Calculations on a substitutional fluorine impurity at the oxygen site paired with a substitutional fluorine impurity at the oxygen site (FO–FO) in disilicon dinitride oxide (Si2N2O) [Cmc21, no. 36] (lowest-energy configuration for each charge state) with HSE06 (remark: the pair may not be bound; not checked against measurements) yield a P_min (q = +2, E_F at VBM), lowest principal value of the elastic dipole tensor P_ij (P > 0 for expansion) of -8.8 eV, a median eigenvalue of P_ij for q = +2 and E_F = E_v (positive = lattice expansion) of -0.6 eV and a maximum principal elastic dipole, charge +2, E_F − E_VBM = 0 (positive for expansion) of 3.2 eV. With ωB97M-V//ωB97X-D3(BJ), we obtain for the gas-phase insertion AlH(CH3)2 + SiF2 → Al(SiHF2)(CH3)2 a ΔG of reaction at 200 °C and 1 bar of -27.3 kJ/mol, a ΔG of reaction at 300 °C and 1 bar of -11.0 kJ/mol and a ΔG of reaction at 400 °C and 1 bar of 5.3 kJ/mol. With r2SCAN, we obtain for a substitutional strontium impurity at the hafnium site paired with a substitutional carbon impurity at the oxygen site (SrHf–CO) in monoclinic hafnium oxide [P21/c, no. 14] (charge state +2, at the O site coordinated by 3 Hf at 2.04–2.14 Å) a Q_Hf (Bader, single atom at r = 3.9 Å from the defect centre) of 2.60 e, a mean Bader charge per atom for 2 O atoms lying 4.0 Å from the defect center of -1.29 e, a Q_O (Bader, single atom at r = 4.6 Å from the defect centre) of -1.35 e and a Q_O (Bader, single atom at r = 5.8 Å from the defect centre) of -1.33 e. Calculations on a regular Si-Si bond with added 2 F near the interface of SiO2 on relaxed Si0.25Ge0.75(001) (Si0.25Ge0.75 side of interface 2, d = 0.7 Å) with HISS (remark: one site in one model; one charge is only metastable; the same calculation in HSE06 missed its lab check) yield an E_t − E_v (+2/0), Si0.25Ge0.75 of -0.76 eV. Calculations on the aqueous cleavage of the Si-O bond of Si(OH)3-OC2H5 (a cluster model of deposited SiO2) by HF (3 further explicit waters, etchant at 1 mol/L, associative path) with DLPNO-CCSD(T)/CBS//B3LYP-D4 plus ωB97M-V/SMD solvation (remark: this method missed its lab check; in ωB97M-V/SMD it lies below a neighboring minimum, so is no barrier from that side) yield a Gibbs free energy change from the isolated reactants to the second transition state (involving 2 H transfers) at 25 °C of 55.6 kJ/mol. With DD-PBE0 on HSE06 geometries, we obtain for selenium at a substitutional site (SeC) in cubic diamond (carbon) (charge +1, spin 1/2, about Cs symmetry, nucleus: C with 4 C at 1.52 to 1.57 Å, 2.45 Å from the atom with the most spin, mean of 2 alike) an isotropic HFCC for ¹³C of 47.6 MHz, a ¹³C anisotropic hyperfine parameter b (A∥ = a + 2b) of 0.81 MHz and a Voronoi spin population of the atom of 0.024 electrons. Calculations on an In atom (bonded to 5 O at 2.07 to 2.19 Å) in amorphous In-Ga oxide (In:Ga = 2:1) (defect-free, quenched sample 6) with r2SCAN with semicore states (remark: such values missed their lab check, which had only other elements; a learned potential made the glass) yield a ¹¹⁵In quadrupolar coupling constant C_Q of -207 MHz. Calculations on a vacant oxygen site paired with a substitutional yttrium impurity at the zirconium site (VO–YZr) in HZO (HfZrO4) [Pc, no. 7] (polar orthorhombic polymorph, (001) planes occupied alternately by hafnium and zirconium, net charge 0, electron spin 1/2, at the oxygen position averaging 2.11 Å from 1 Hf and 2 Zr, symmetry close to C1) with PBEsol on HSE06 geometries yield a net spin magnetization summed over all Hf sites of 0.26 electrons, a net spin magnetization summed over all O sites of 0.35 electrons, a net spin magnetization summed over all Y sites of 0.19 electrons and a net spin magnetization summed over all Zr sites of 0.20 electrons. With r2SCAN ΔSCF on r2SCAN+rVV10 geometries, we obtain for a surface Ru atom (bonded to 9 Ru, and to 2 C of the adsorbate; 0.2 Å above the adsorbate-free surface's top heavy atom; one of 2 alike) beside intact adsorbed dicobalt hexacarbonyl tert-butylacetylene on pristine Ru(0001) (surface coverage 0.63 nm⁻²) (remark: its lab check passed, but had no case like this; partly dissociated, with a bond stretched by over 18%) a binding energy of the Ru 3d5/2 photoemission line (zero at the Fermi level, calibrated using one measured line) of 279.72 eV, a Ru 3d5/2 core-level shift with respect to the substrate line of -0.28 eV, an initial-state part of BE(Ru 3d5/2) − BE(substrate Ru 3d5/2) of -0.27 eV and a ΔBE_final(Ru 3d5/2) vs. substrate peak of -0.01 eV. Calculations on a single Zn adatom on bare wurtzite ZnO(10-10) with r2SCAN+rVV10 yield a shortest distance to an O atom at the most stable adsorption site of 2.00 Å, a perpendicular height over the clean surface's highest atom, in the most favorable site of 1.49 Å, a Bader charge at the lowest-energy site of 0.32 e and an adatom local spin magnetic moment, magnitude, by Hirshfeld analysis at the energetically most favorable site of 0.00 Bohr magnetons. With PBEsol on HSE06 geometries, we obtain for hydrogen in an interstitial position paired with a substitutional silicon impurity at the indium site (H_i–Si_In) in indium phosphide (InP) (charge +1, spin 1/2, about C3v symmetry, nucleus: P with 1 Si at 2.27 Å and 3 In at 2.60 to 2.64 Å, 4.43 Å from the atom with the most spin, mean of 3 alike) (remark: this charge is never the stable one) a Voronoi spin population of the atom of 0.040 electrons. Calculations on a Ga atom (bonded to 4 O; 3.62 Å from the defect) at an O vacancy holding one H (charge +1; as H on metal; the missing O was bonded to 2 Ga and 1 Zn; nearest metals Ga at 1.9 Å, Ga at 2.0 Å, Zn at 2.6 Å, Zn at 3.0 Å and Zn at 3.4 Å) in a-GaZnO (Ga:Zn = 1:5) with HSE06 on r2SCAN geometries (remark: such values missed their lab check; a learned potential made the glass) yield a quadrupole interaction constant C_Q of the ⁷¹Ga nucleus of -16.4 MHz. With ωB97M-V/SMD//B3LYP-D4, we obtain for the second intermediate in the aqueous cleavage of the Si-C bond of SiF3-CH2CH2SiH3 (a cluster model of SiC or SiCO) by HF2⁻ (3 further explicit waters, etchant at 1 mol/L, associative path; at this point: adduct) a WBI(Si–C_leaving) of 0.68, an IAO atomic charge at the Si centre of 1.90 e and an intrinsic atomic orbital (IAO) charge of the departing carbon of -0.71 e. With transition-state theory on RPBE//r2SCAN+rVV10, we obtain for the reaction O-Cr(C5H5)* + H2O → O-Cr(OH)* + CpH (co-reactant's ligand exchange; following O-H* + CrCp2 → O-Cr(C5H5)* + CpH; the grafted Cr is bonded to one O and one OH of the surface) on hydroxylated α-cristobalite SiO2(101) with 4.9 single silanols per nm² (A = 1.63 nm² per surface cell) (remark: r2SCAN+rVV10 missed its lab check on barriers; a lower path may exist) a log10 of the surface reaction rate constant in s⁻¹, starting from the adsorbed state, at 300 °C of 1.9 and a log10 of the surface reaction rate constant in s⁻¹, starting from the adsorbed state, at 400 °C of 3.3. With RPBE on rescaled PBEsol geometries, we obtain for the crystal surface cut parallel to the (7 11 9) plane of titanium nitride (TiN) [Fm-3m, no. 225] (stepped surface vicinal to Ti-ended (111), unreconstructed, PBEsol ground-state edge termination at mid-range μ, 3-fold coordinated Ti as least-coordinated atom, 1 more N atom per period than bulk and terraces) (remark: not checked against measurements) a vacuum work function of 4.04 eV. Calculations on the vapor-phase conversion of RuCl2(CO)3 and SiCl3 into RuCl(CO)3 and SiCl4 by an abstraction mechanism with ωB97X-D3(BJ) yield a partial atomic charge (Hirshfeld) on Ru in product 1 of 0.29 e, a length of the newly formed Si–Cl bond in the second product of 2.02 Å, a BO_Mayer(Si–Cl) of the new bond in product 2 of 1.25 and a partial atomic charge of silicon in the second product (Hirshfeld method) of 0.34 e. With DD-r2SCAN + one-dimensional multiphonon theory with HSE06 coupling, we obtain for a substitutional strontium impurity at the lanthanum site (SrLa) in hexagonal lanthanum oxide [P-3m1, no. 164] (M_tot = 2 μ_B at q = +1, M_tot = 1 μ_B at q = 0) (remark: the same atoms are lower as another defect; the host also self-traps holes; from an extrapolated curve; such values missed their lab check badly, and real capture can be far faster) a direct nonradiative multiphonon hole capture cross section at T = 300 K, initial charge state 0 of 5.3e-15 cm². Calculations on those unreacted O-H bonds that were held in place (4 per cell) around the step O-H* + O-MoO2Cl* → (O)2MoO2* + HCl (earlier: MoO2Cl2 binds at O-H and loses Cl as HCl) on InGaZnO4 (amorphous, surface OH: 6.9 nm⁻²) (in-plane cell area of 1.2 nm²) with finite-field PBEsol (remark: not checked against measurements; one small patch, and a learned potential made the glass; the product may have lower forms; each bond is taken as a local mode) yield an integrated molar absorption coefficient summed over their IR stretching bands (after the step, field normal to the surface) of 53 km/mol. Calculations on the decomposition of IrCl(CO)3* to Ir(CO)3* + Cl* over Al/Ir-terminated IrAl(110) in the presence of preadsorbed atomic hydrogen (7.8 atoms/nm²) (in-plane cell area 1.02 nm²) with r2SCAN+rVV10//rev-vdW-DF2 (remark: the same calculation in rev-vdW-DF2 missed its lab check on clean surfaces' barriers) yield an apparent activation barrier, referenced to the gas-phase reactant of -3.41 eV. With r2SCAN, we obtain for Al substituting for Ru at the coincidence interface of RuAl(110) with Si-terminated 3C-SiC(111) (one antisite atom per 1.64 nm², matched at 13:20 surface cells, rotated by 16.1°, SiC strained by 0.8% and -1.3%) (remark: not checked against measurements; an idealized interface, with no sites tried inside the SiC; the host has moments that may be an artifact; includes a transfer of charge that parted faces wouldn't have) a free-surface segregation energy from a substitutional site in bulk RuAl (negative if bound) (antisite atom on the SiC fracture surface) of -0.39 eV. Calculations on a C atom (in C2H6Ga; bonded to 3 H and Ga, and to Al of the surface) of reacted GaMe3 (split into C2H6Ga (on Al and F) and CH3 (on Al)) on F-covered AlN(0001) (3 F per 4 topmost Al) (surface coverage 1.00 nm⁻²) with PBEsol ΔSCF on r2SCAN+rVV10 geometries (remark: its lab check passed, but had no case like this; the slab has an unscreened polarization field; the slab's own field lowers the top's lines by roughly 0.55 eV against the substrate's; other products may be lower) yield a C 1s core ionization energy (relative to the vacuum level of the surface with no adsorbate, calibrated using one experimental peak) of 290.52 eV. Calculations on the reaction SiCl2OC(CH3)(CHC(CH3)(O))* → acac* + SiCl2* on Co/Si-terminated CoSi2(110) (acac: acetylacetonate) with rev-vdW-DF2 yield a transition-state O–Si bond length for the bond being broken of 3.19 Å, a magnitude of the imaginary vibrational wavenumber at the saddle point, slab kept rigid of 14 cm-1, a net Bader charge on the adsorbate in the activated complex of -2.09 e and a zero-point energy correction to the forward activation energy of -0.01 eV. Calculations on an ordered monolayer of the alkyne C8H6 (R-C≡CH → RCC* + ½ H2, R = phenyl) on pristine Rh(111) (packing density 4.6 molecules/nm², 2 per supercell) with rev-vdW-DF2 (remark: this kind of calculation missed its lab check; such changes were mostly too negative) yield a change in work function after coating (Δφ) of -1.61 eV. Calculations on an O vacancy in amorphous In-Zn oxide (In:Zn = 1:1) (162-atom sample no. 2) with HISS + transition-state theory with r2SCAN prefactors (remark: a learned potential made the glass; not checked against measurements) yield a log10 of the frequency factor D_0 for diffusion in cm²/s, charge +2, 100–400 °C of -2.2. With ωB97M-V/C-PCM//B3LYP-D4, we obtain for the aqueous oxidation of the Si-C bond of Si(OSiH3)(OH)2-CH3 (a cluster model of a low-k organosilicate) by H2SO5 (3 further explicit waters, etchant at 1 mol/L, its parts already together, multistep oxidation) (remark: this method missed its lab check; the change with temperature is unreliable; probably too high, as this functional overestimates saddles with a long O-O bond) a common logarithm of the transition-state theory (TST) rate per bond per second with 1 molar pre-associated etchant at 80 °C of -12.2 and a common logarithm of the transition-state theory (TST) rate per bond per second with 1 molar pre-associated etchant at 130 °C of -10.3. Calculations on the aqueous cleavage of the Hf-N bond of HfF3-NH2 (a cluster model of the oxidised surface of a nitride of Hf) by water (3 further explicit waters, in pure water, hydrolysis) with ωB97M-V/SMD//B3LYP-D4 (remark: this method missed its lab check; includes the metal's uptake of water; the metal may hold too few waters) yield a ΔG of the reactant complex vs. separated reactants (25 °C) of -157.5 kJ/mol, a ΔG(separated reactants → TS) at 25 °C for Hf–N rupture of -115.3 kJ/mol and a ΔG of the product complex vs. separated reactants (25 °C) of -161.7 kJ/mol. Calculations on a substitutional manganese impurity at the gallium site paired with a substitutional aluminum impurity at the gallium site (MnGa–AlGa) in gallium nitride (GaN) (charge +1, spin 3/2, about C1 symmetry, nucleus: Ga with 4 N at 1.93 to 2.00 Å, 3.19 Å from the atom with the most spin) with HSE06 yield a ⁶⁹Ga nuclear quadrupole coupling eQV_zz/h of 16.7 MHz, an EFG asymmetry parameter η of 0.37, a Voronoi spin population of the atom of 0.009 electrons, a net s-electron spin within the atom's projector augmented-wave sphere of 0.004 electrons and a l = 1 component of the spin population in the atom's PAW sphere of 0.007 electrons. Calculations on AP-bilayer GaTe of the GaSe type in AbbA BaaB stacking (registry given bottom first, anions in caps) with optB86b-vdW (remark: not checked against measurements) yield a theoretical VBM–CBM gap of 0.84 eV. With HSE06, we obtain for a vacant silicon site paired with a substitutional phosphorus impurity at the silicon site (VSi–PSi) in 4H-silicon carbide (lowest-energy configuration for each charge state) (remark: not checked against measurements) a P_min (q = -1, E_F at VBM), lowest principal value of the elastic dipole tensor P_ij (P > 0 for expansion) of -1.7 eV, a median eigenvalue of P_ij for q = -1 and E_F = E_v (positive = lattice expansion) of -0.4 eV and a maximum principal elastic dipole, charge -1, E_F − E_VBM = 0 (positive for expansion) of 4.3 eV. Calculations on S in place of one Ta atom 3.3 Å below the N-terminated ε-TaN(10-11) surface with BEEF-vdW on rescaled rev-vdW-DF2 geometries (remark: the same calculation in rev-vdW-DF2 missed its lab check on pure metals) yield a formation energy of substitutional S on the Ta site relative to H2S(g) − H2(g) and Ta(s) of 5.14 eV. Calculations on a surface Co atom (bonded to H and 9 Co, and to C of the adsorbate; level with the adsorbate-free surface's top heavy atom; one of 2 alike) beside intact adsorbed MgCp2 on pristine Co(0001) (surface coverage 1.19 nm⁻²) with r2SCAN ΔSCF on r2SCAN+rVV10 geometries (remark: its lab check passed, but had no case like this; partly dissociated, with a bond stretched by over 18%; at best metastable, as a reacted form is lower; about the mean of a spin-split line) yield a Co 2p3/2 core-level shift with respect to the substrate line of -0.12 eV, an initial-state part of BE(Co 2p3/2) − BE(substrate Co 2p3/2) of -0.20 eV and a ΔBE_final(Co 2p3/2) vs. substrate peak of 0.08 eV. With LAK, we obtain for a Ti vacancy in a stack of amorphous HfO2 between TiN(001) electrodes with 5.2 more O per nm² (4.3 Å inside the electrode from interface 1, at a site bonded to 6 N, 8.6×10¹³ per cm²) (remark: one site in one model; only its sign was checked against measurements) a change in n-type Schottky barrier height, ΔSBH_n (positive with rising EWF) of 0.06 eV.